According to GGA-PBEsol, orthorhombic Fe5Ni3 (Cmm2) (at a pressure of 12 GPa) has a near-Fermi-level density of states (DOS, window half-width ≈ 0.2 eV) of 0.992 states/eV per atom, a spin polarization near the Fermi level of 4.05 % and a maximum atom-resolved spin moment of 2.356 Bohr magnetons.